Crystal, System, Functional, Remark, Result
glassy Ga2O3, "Ga atom (bonded to 5 O; to 4 O without the defect; 2.50 Å from the defect) at an O vacancy (charge +2; the missing O was bonded to 3 Ga; nearest metals Ga at 2.2 Å, Ga at 2.5 Å, Ga at 2.5 Å, Ga at 3.0 Å and Ga at 3.6 Å)", LAK on r²SCAN geometries, such values missed their lab check; a learned potential made the glass, C_Q(⁷¹Ga) -25.1 MHz
amorphous In-Ga-Zn oxide (In:Ga:Zn = 1:2:1), "Ga atom (bonded to 4 O at 1.81 to 1.95 Å), defect-free, quenched sample 5", r²SCAN with semicore states, such values missed their lab check; a learned potential made the glass, C_Q(⁷¹Ga) 24.7 MHz
amorphous InGaO_x (In/Ga = 2/1), "Ga atom (with a share of the trapped electrons; neighbours O at 1.93, 1.93, 2.01 and 2.05 Å; nearest metal In at 2.86 Å; 1.86 Å from the defect) at an O vacancy (charge 0; the missing O was bonded to 1 In and 2 Ga; nearest metals In at 1.5 Å, Ga at 1.9 Å, In at 3.2 Å, Ga at 3.2 Å and Ga at 3.4 Å)", r²SCAN, such values missed their lab check; a learned potential made the glass; includes a lasting rearrangement of the glass, C_Q(⁷¹Ga) -12.0 MHz; quadrupole asymmetry parameter η 0.52
amorphous GaZnO_x (Ga/Zn = 2/1), "Ga atom (bonded to 4 O; 3.30 Å from the defect) at interstitial H (charge -1; as a hydroxyl; nearest metals Ga at 2.4 Å, Zn at 2.5 Å, Zn at 2.7 Å, Ga at 3.2 Å and Ga at 3.2 Å)", HSE06 on r²SCAN geometries, such values missed their lab check; a learned potential made the glass; metals trap two of the electrons, C_Q(⁷¹Ga) -25.4 MHz
amorphous In-Ga oxide (In:Ga = 1:2), "Ga atom (bonded to 5 O; 3.72 Å from the defect) at an O vacancy (charge 0; the missing O was bonded to 2 In and 2 Ga; nearest metals Ga at 1.5 Å, In at 1.8 Å, In at 2.2 Å, Ga at 2.5 Å and Ga at 3.7 Å)", LAK on r²SCAN geometries, such values missed their lab check; a learned potential made the glass, C_Q(⁷¹Ga) -15.0 MHz
amorphous GaZnO_x (Ga/Zn = 5/1), "Ga atom (with a share of the trapped electrons; neighbours O at 1.90, 1.91, 2.13 and 2.14 Å; nearest metal Ga at 2.38 Å; 4.44 Å from the defect) at interstitial H (charge -1; as a hydroxyl; nearest metals Ga at 2.3 Å, Ga at 2.4 Å, Ga at 2.6 Å, Ga at 2.7 Å and Zn at 3.1 Å)", r²SCAN, such values missed their lab check; a learned potential made the glass; metals trap two of the electrons, C_Q(⁷¹Ga) -30.9 MHz; quadrupole asymmetry parameter η 0.34
amorphous phase of In-Ga-Zn-O with 3:2:1 cation stoichiometry, "Ga atom (neighbours O at 1.82, 1.87 and 1.90 Å; H at 1.65 Å; nearest metal In at 3.23 Å; 1.65 Å from the defect) at an O vacancy holding two H (charge +2; as one H on metal and a hydroxyl; the missing O was bonded to 2 In, 1 Ga and 1 Zn; nearest metals Zn at 1.8 Å, Ga at 1.9 Å, In at 2.8 Å, In at 2.8 Å and In at 3.2 Å)", r²SCAN, such values missed their lab check; a learned potential made the glass, C_Q(⁷¹Ga) -16.5 MHz; quadrupole asymmetry parameter η 0.26
amorphous In-Ga-Zn oxide (In:Ga:Zn = 1:3:6), "Ga atom (bonded to 5 O at 1.79 to 2.27 Å), defect-free, quenched sample 5", r²SCAN with semicore states, "such values missed their lab check; a learned potential made the glass; the sign means little, as η is near 1", C_Q(⁷¹Ga) 29.6 MHz